compound; symmetry; case; functional; result
WReS6; P4/m; -; r²SCAN+rVV10; density of states within about 0.2 eV of the Fermi energy 0.334 states/eV per atom
Fe2CoNi; Fm-3m; at 6 GPa; DFT-LDA; "density of states within about 0.2 eV of the Fermi energy 1.548 states/eV per atom; spin polarisation of the electronic states near the Fermi level -76.15 %; maximum site-projected spin moment 2.472 μB"